Crystal & Case & Functional & Remark & Result \\
\hline
a free-standing (-101) film of 16 cation layers cut from monoclinic (P21/c) Hf0.5Zr0.5O2 & Hf and Zr in alternate planes, bare & one-shot HSE06 on r2SCAN+rVV10 orbitals and geometries & this method missed its lab check; the k-mesh can miss a band edge & bulk-referenced ionization potential (average of the two surfaces) 7.62 eV \\
a-InGaZnO4 at a low density of 5.24 g/cm³ & In atom (with a share of the trapped electrons; neighbours O at 2.27, 2.41 and 2.46 Å; nearest metal Ga at 3.30 Å; 2.51 Å from the defect) at interstitial H (charge -1; as a hydroxyl; nearest metals Zn at 2.5 Å, In at 2.5 Å, In at 2.6 Å, Zn at 2.6 Å and In at 3.6 Å) & LAK on r2SCAN geometries & such values missed their lab check, which had only other elements; a learned potential made the glass; metals trap two of the electrons, and in HSE06 such forms are almost never as stable as charge +1; includes a lasting rearrangement of the glass; the sign means little, as η is near 1 & ¹¹⁵In NQCC (C_Q) 207 MHz; electric-field-gradient (EFG) asymmetry η 0.93 \\
AlEt2Cl adsorbed on α-cristobalite SiO2(101) with 4.9 single silanols per nm² & coverage 0.61 per nm², intact & HSE06-D3//r2SCAN+rVV10 & the same calculation in r2SCAN+rVV10 missed its lab check; counts from the monomer, though the vapour can be largely dimers & E_ad (negative values indicate attraction to the surface) -1.59 eV \\
gaseous ZnEt(vinyl) & name: ethyl(vinyl)zinc & ωB97M-V//ωB97X-D3(BJ) & - & C 2p weight in the hole orbital created by vertical ionization 75 %; H 1s weight in the hole orbital created by vertical ionization 13 %; C 2s weight in the hole orbital created by vertical ionization 7 %; share of the vertical-ionization hole orbital not accounted for by the isolated atoms' occupied shells 5 %; RMS radius of the orbital vacated by vertical ionization 2.2 angstrom \\